{"formula": "Ga₃AlN₄", "sg": "R3m", "case": "uniaxial strain ∥ [11-20]: +1.6%", "xc": "r2SCAN meta-GGA", "lowest Γ-point phonon frequency excluding acoustic modes (imaginary reported as negative) [cm^-1]": 106.4}
{"formula": "TiPd₂", "sg": "I4/mmm", "xc": "HSE06 hybrid DFT", "lowest Γ-point phonon frequency excluding acoustic modes (imaginary reported as negative) [cm^-1]": 138.2}
{"formula": "K₂AcLaO₄", "sg": "P2/m", "xc": "DFT (PBEsol)", "lowest Γ-point phonon frequency excluding acoustic modes (imaginary reported as negative) [cm^-1]": 59.81, "direction-averaged optical dielectric constant": 3.708, "long-wavelength refractive index n∞ averaged over polarisation directions": 1.926}
{"formula": "Ba₂Pt₂SnSbGe₄", "sg": "Amm2", "xc": "PET-OMat-S (machine-learned potential)", "lowest Γ-point phonon frequency excluding acoustic modes (imaginary reported as negative) [cm^-1]": 59.41}
{"formula": "K₂Mg₂Si₂O₇", "sg": "P-31m", "xc": "HSE06 hybrid DFT", "lowest Γ-point phonon frequency excluding acoustic modes (imaginary reported as negative) [cm^-1]": 128.0}
{"formula": "Hf₂Ti₂Ru", "sg": "R-3m", "xc": "DFT (PBEsol)", "lowest Γ-point phonon frequency excluding acoustic modes (imaginary reported as negative) [cm^-1]": 118.8}
{"formula": "Co₃Si", "sg": "Fm-3m", "xc": "DFT (PBEsol)", "lowest Γ-point phonon frequency excluding acoustic modes (imaginary reported as negative) [cm^-1]": 237.4}
{"formula": "ZrCu₂Ni₂Ga", "sg": "Imm2", "case": "(001) in-plane biaxial strain of +1%, no out-of-plane cell relaxation", "xc": "PET-OMat-S (machine-learned potential)", "lowest Γ-point phonon frequency excluding acoustic modes (imaginary reported as negative) [cm^-1]": 51.76}
{"formula": "Sc₃ZnC", "sg": "P6₃/m", "xc": "DFT (PBEsol)", "lowest Γ-point phonon frequency excluding acoustic modes (imaginary reported as negative) [cm^-1]": 76.72}
{"formula": "Ag2AuTlTiO4", "sg": "P-42m", "xc": "HSE12", "lowest Γ-point phonon frequency excluding acoustic modes (imaginary reported as negative) [cm^-1]": -108.0}
{"formula": "Hf₂CoPtGe₂", "sg": "P3m1", "xc": "DFT (PBEsol)", "lowest Γ-point phonon frequency excluding acoustic modes (imaginary reported as negative) [cm^-1]": 95.89, "300 K lattice-scattering resistivity in the basal plane [μΩ·cm]": 52.66, "c-axis ρe-ph at 300 K [μΩ·cm]": 142.9, "electron-phonon coupling strength λ": 0.323, "electronic mean free path at T = 300 K [nm]": 4.494}
{"formula": "BaZnGa", "sg": "P-6m2", "xc": "vdW-DF3-opt1", "lowest Γ-point phonon frequency excluding acoustic modes (imaginary reported as negative) [cm^-1]": 78.76}
{"formula": "LaIrCuZn", "sg": "R3m", "xc": "MACE-MPA-0 (machine-learned potential)", "lowest Γ-point phonon frequency excluding acoustic modes (imaginary reported as negative) [cm^-1]": 63.83}
{"formula": "Ga2Sb2Te5Se", "sg": "Cm", "case": "on the lattice of Ga2Al2Te5Se", "xc": "rVV10", "lowest Γ-point phonon frequency excluding acoustic modes (imaginary reported as negative) [cm^-1]": 21.47}
{"formula": "GaSeCl", "sg": "P21/m", "xc": "SevenNet-0+D3(BJ) (machine-learned potential)", "remark": "doubtful: it relaxed to a cell whose proportions differ from the given one's by over 8%", "lowest Γ-point phonon frequency excluding acoustic modes (imaginary reported as negative) [cm^-1]": 56.36}
{"formula": "Li₂CdF₆", "sg": "Fm-3m", "xc": "PET-MAD-S 1.6 (machine-learned potential)", "lowest Γ-point phonon frequency excluding acoustic modes (imaginary reported as negative) [cm^-1]": -230.0}
{"formula": "Ga3Al2BN6", "sg": "P3m1", "xc": "DFT (PBEsol)", "lowest Γ-point phonon frequency excluding acoustic modes (imaginary reported as negative) [cm^-1]": 82.86, "direction-averaged optical dielectric constant": 5.353, "long-wavelength refractive index n∞ averaged over polarisation directions": 2.314, "Δn (ne − no)": -0.025}
{"formula": "Ge3Si", "sg": "Pmma", "case": "+3% biaxial strain in the (010) plane, other dimensions held", "xc": "GFN1-xTB (tight binding)", "lowest Γ-point phonon frequency excluding acoustic modes (imaginary reported as negative) [cm^-1]": 57.78}
{"formula": "Ga2Al2P3Bi", "sg": "P3m1", "xc": "r2SCAN meta-GGA", "lowest Γ-point phonon frequency excluding acoustic modes (imaginary reported as negative) [cm^-1]": 39.22}
{"formula": "CaClI", "sg": "C2/m", "case": "under uniaxial strain of +3% in the [001] direction, other dimensions fixed", "xc": "HSE06+D3", "lowest Γ-point phonon frequency excluding acoustic modes (imaginary reported as negative) [cm^-1]": 44.78}
{"formula": "monoclinic aluminum niobate", "case": "-1% (001) biaxial strain", "xc": "r2SCAN meta-GGA", "lowest Γ-point phonon frequency excluding acoustic modes (imaginary reported as negative) [cm^-1]": 129.9, "direction-averaged optical dielectric constant": 3.890, "long-wavelength refractive index n∞ averaged over polarisation directions": 1.972}
{"formula": "TiMo3", "sg": "Fm-3m", "xc": "MACE-MPA-0 (machine-learned potential)", "lowest Γ-point phonon frequency excluding acoustic modes (imaginary reported as negative) [cm^-1]": 189.2}
{"formula": "ZnPd₂In", "sg": "P4/mmm", "xc": "SevenNet-0 (machine-learned potential)", "lowest Γ-point phonon frequency excluding acoustic modes (imaginary reported as negative) [cm^-1]": 65.63}
{"formula": "YPd₂Al", "sg": "P6₃/mmc", "case": "external pressure of 6 GPa", "xc": "r2SCAN meta-GGA", "lowest Γ-point phonon frequency excluding acoustic modes (imaginary reported as negative) [cm^-1]": 81.47}
{"formula": "copper(I) tetracyanoborate", "sg": "P-43m", "xc": "r²SCAN+D4", "lowest Γ-point phonon frequency excluding acoustic modes (imaginary reported as negative) [cm^-1]": 78.38, "direction-averaged optical dielectric constant": 3.140, "long-wavelength refractive index n∞ averaged over polarisation directions": 1.772, "Δn (ne − no)": 0.000}
{"formula": "SnGe₅Si₂", "sg": "Cmm2", "case": "(001) in-plane biaxial strain of +4.5%, no out-of-plane cell relaxation", "xc": "r2SCAN meta-GGA", "lowest Γ-point phonon frequency excluding acoustic modes (imaginary reported as negative) [cm^-1]": 79.86}
{"formula": "InGaAlP₃", "sg": "Cm", "xc": "GFN1-xTB (tight binding)", "lowest Γ-point phonon frequency excluding acoustic modes (imaginary reported as negative) [cm^-1]": 68.61}
{"formula": "CaMgAgAuCd", "sg": "C222₁", "case": "fixed CaMgAgAuZn cell", "xc": "PET-OMAD-S (machine-learned potential)", "lowest Γ-point phonon frequency excluding acoustic modes (imaginary reported as negative) [cm^-1]": 16.35}
{"formula": "K₂AgIrCl₆", "sg": "P-3m1", "case": "under uniaxial strain of +1% in the [1-100] direction, other dimensions fixed", "xc": "MACE-MPA-0 (machine-learned potential)", "lowest Γ-point phonon frequency excluding acoustic modes (imaginary reported as negative) [cm^-1]": -33.00}
{"formula": "Zr3CuAu5Al3", "sg": "Imm2", "xc": "PET-OMat-S (machine-learned potential)", "lowest Γ-point phonon frequency excluding acoustic modes (imaginary reported as negative) [cm^-1]": 24.03}
{"formula": "GaAlO₃", "sg": "R3m", "xc": "rev-vdW-DF2", "lowest Γ-point phonon frequency excluding acoustic modes (imaginary reported as negative) [cm^-1]": 111.2, "c-axis component of the lattice thermal conductivity tensor at 300 K [W m-1 K-1]": 4.483}
{"formula": "Hf₃SnO₈", "sg": "I-42m", "case": "+1.2% (001) biaxial strain", "xc": "DFT (PBEsol)", "lowest Γ-point phonon frequency excluding acoustic modes (imaginary reported as negative) [cm^-1]": 55.49, "direction-averaged optical dielectric constant": 5.186, "long-wavelength refractive index n∞ averaged over polarisation directions": 2.277, "Δn (ne − no)": -0.117}